First-principles data

Compound  Functional  Remark  Result
CuAlSe₂ (101) covered by LiI (110)  r²SCAN+rVV10 with HSE06 band edges  -  barrier height for holes going from LiI to CuAlSe₂ -1.45 eV; barrier height for electrons going from CuAlSe₂ to LiI 1.20 eV
I41/a CaMoO4(001) on C2/c BiVO4(010)  r²SCAN+rVV10 with HSE06 band edges  -  barrier height for holes going from CaMoO₄ to BiVO₄ -1.21 eV; barrier height for electrons going from BiVO₄ to CaMoO₄ 0.475 eV
AgAlTe₂ (110) covered by ZnTe (110)  r²SCAN+rVV10 with HSE06 band edges  -  barrier height for holes going from ZnTe to AgAlTe₂ 0.0374 eV; barrier height for electrons going from AgAlTe₂ to ZnTe 0.109 eV
ZnCr₂O₄ (100) covered by orthorhombic BaTiO₃ (100)  r²SCAN+rVV10 with HSE06 band edges  -  barrier height for holes going from BaTiO₃ to ZnCr₂O₄ 0.313 eV; barrier height for electrons going from ZnCr₂O₄ to BaTiO₃ -0.428 eV
Fm-3m BaF2(110) on Pa-3 SrN2O6(110)  r²SCAN+rVV10 with HSE06 band edges  -  barrier height for holes going from BaF₂ to SrN₂O₆ -0.514 eV; barrier height for electrons going from SrN₂O₆ to BaF₂ 2.54 eV
rhombohedral MoS₂ (0001) covered by ε-GaSe (0001)  r²SCAN+rVV10 with HSE06 band edges  -  barrier height for holes going from GaSe to MoS₂ 0.282 eV; barrier height for electrons going from MoS₂ to GaSe 0.652 eV
Bi₂TeO₅ (100) covered by SrTiO₃ (100)  r²SCAN+rVV10 with HSE06 band edges  -  barrier height for holes going from SrTiO₃ to Bi₂TeO₅ -0.405 eV; barrier height for electrons going from Bi₂TeO₅ to SrTiO₃ -0.157 eV
GaGeTe (0001) covered by tetragonal ZrO₂ (101)  r²SCAN+rVV10 with HSE06 band edges  -  barrier height for holes going from ZrO₂ to GaGeTe -3.17 eV; barrier height for electrons going from GaGeTe to ZrO₂ 1.72 eV
MgTiO₃ (011̄2) covered by cubic ZnS (110)  r²SCAN+rVV10 with HSE06 band edges  -  barrier height for holes going from ZnS to MgTiO₃ 2.01 eV; barrier height for electrons going from MgTiO₃ to ZnS 0.147 eV
BaSb₂O₆ (112̄0) covered by SnO₂ (101)  r²SCAN+rVV10 with HSE06 band edges  -  barrier height for holes going from SnO₂ to BaSb₂O₆ 1.14 eV; barrier height for electrons going from BaSb₂O₆ to SnO₂ -0.875 eV
Ca₃PN (110) covered by TiCoSb (110)  r²SCAN+rVV10 with HSE06 band edges  -  barrier height for holes going from TiCoSb to Ca₃PN -0.407 eV; barrier height for electrons going from Ca₃PN to TiCoSb -0.626 eV
AgCd₂GaS₄ (100) covered by monoclinic HfO₂ (111̄), fit 2  r²SCAN+rVV10 with HSE06 band edges  -  barrier height for holes going from HfO₂ to AgCd₂GaS₄ -1.95 eV; barrier height for electrons going from AgCd₂GaS₄ to HfO₂ 1.49 eV
RbTmO₂ (0001) covered by K₃Sb (101̄0), fit 2  r²SCAN+rVV10 with HSE06 band edges  4f levels left out  barrier height for holes going from K₃Sb to RbTmO₂ 1.36 eV; barrier height for electrons going from RbTmO₂ to K₃Sb -2.88 eV
CsF (110) covered by SrF₂ (110), fit 3  r²SCAN+rVV10 with HSE06 band edges  -  barrier height for holes going from SrF₂ to CsF -1.68 eV; barrier height for electrons going from CsF to SrF₂ 0.0492 eV
cubic GaN (100) covered by Bi₄Ge₃O₁₂ (100)  r²SCAN+rVV10 with HSE06 band edges  -  barrier height for holes going from Bi₄Ge₃O₁₂ to GaN 0.357 eV; barrier height for electrons going from GaN to Bi₄Ge₃O₁₂ 1.94 eV
R-3 La4Ti3O12(0001) on Pnma SnSe(100)  r²SCAN+rVV10 with HSE06 band edges  -  barrier height for holes going from La₄Ti₃O₁₂ to SnSe -2.19 eV; barrier height for electrons going from SnSe to La₄Ti₃O₁₂ 1.32 eV